First-principles data

BaTlO6I (P312)
functional: GGA-PBEsol
average volume per atom: 16.6 Å³/atom